First-principles data

Compound	Case	Theory	Remark	Result
gaseous SbCl2(OEt)	-	PBE0-D3(BJ)	-	distance from the central Sb to the ligand Cl atom 2.352 Å; distance from the central Sb to the ligand O atom 1.923 Å; central Sb atomic charge from intrinsic atomic orbitals 1.21 e; QTAIM charge on the central Sb 1.72 e
gaseous SbCl3(C2H4)	-	PBE0-D3(BJ)	-	distance from the central Sb to the ligand Cl atom 2.348 Å; smallest Sb-C interatomic distance, central atom to ligand 3.381 Å; maximum Sb-C distance between the central atom and its ligands 3.434 Å; central Sb atomic charge from intrinsic atomic orbitals 1.08 e; QTAIM charge on the central Sb 1.61 e
gaseous SbCl2(hmds)	hmds: bis(trimethylsilyl)amido	PBE0-D3(BJ)	-	distance from the central Sb to the ligand Cl atom 2.366 Å; distance from the central Sb to the ligand N atom 2.002 Å; central Sb atomic charge from intrinsic atomic orbitals 1.11 e; QTAIM charge on the central Sb 1.63 e
gaseous SbClBr⁻	triplet, anion of: bromochloroantimony	ωB97X-D3(BJ)	a ground state's spin is unsure	internuclear separation R(Sb–Cl) 2.589 Å; internuclear separation R(Sb–Br) 2.773 Å; ∠Br–Sb–Cl 180 deg